Task: estimate the DFT (r2SCAN) result for the O-site F dopant in a-InGaZnO₄ (at an O site originally bonded to Ga at 1.83 Å, Zn at 1.93 Å, Zn at 1.96 Å) (remark: a learned potential made the glass; not checked against measurements; one site in one model; includes a lasting rearrangement of the glass).
Answer: energy of reaction of ½F₂ with the oxygen vacancy of charge 0 to give a filled site of charge +1 (Fermi level at the bottom of the conduction band, negative if energetically favourable) -5.09 eV and energy of reaction of ½F₂ with the oxygen vacancy of charge +2 to give a filled site of charge +1 (Fermi level at the bottom of the conduction band, negative if energetically favourable) -4.12 eV